Simulation summary

When Ag3K2RbC6 (space group C2/m) is calculated with HSE06 (remark: doubtful: it includes the strain energy of another functional's geometry), the ΔH_mix relative to KAgC2 (P4/mmm) and RbAgC2 (P4/mmm) is 2.715 meV per atom.